Calculated properties

1. Au2YLaO4 (P-6m2, #187), superlattice period 2 + 2: r²SCAN CBM effective mass 0.54 mₑ
2. Sn2CaS3 (P-3m1, #164): LDA (remark: doubtful: the gap is so narrow that the bands may be inverted) CBM effective mass 0.17 mₑ
3. PtGeSe (P213): TASK (remark: doubtful) CBM effective mass 1.30 mₑ
4. InAuGeS4 (I-4, #82): r²SCAN CBM effective mass 0.19 mₑ
5. Ba2CPNIBr (Pm, #6), superlattice period 2 + 2: PBEsol CBM effective mass 1.51 mₑ
6. CdMnCs2Br6 (P-3m1, #164), superlattice period 1 + 1: SOGGA (remark: doubtful) CBM effective mass 2.19 mₑ
7. titanium disulfide (TiS2) (I-42d, #122): GLLB-SC CBM effective mass 1.33 mₑ; vs lab value: TiS2 (C6, P-3m1): electron mass = 1.5 m_e (single crystal, 9e+20 carriers per cm³, 298 K, n-type, Ti-rich)
8. TaZn2N3 (Cmc21, #36): r²SCAN CBM effective mass 0.75 mₑ
9. CuAgC4N6 (Amm2), 2 + 2 superlattice: EV93 CBM effective mass 0.51 mₑ
10. GeInBiSe (P3m1): r²SCAN+D3(BJ) (remark: doubtful) CBM effective mass 0.34 mₑ
11. Hg2ZnCdS4 (Cm), 1 + 1 superlattice: PBEsol CBM effective mass 0.05 mₑ
12. zinc gallium selenide (ZnGa2Se4) (P-42m, #111): HLE17 CBM effective mass 0.19 mₑ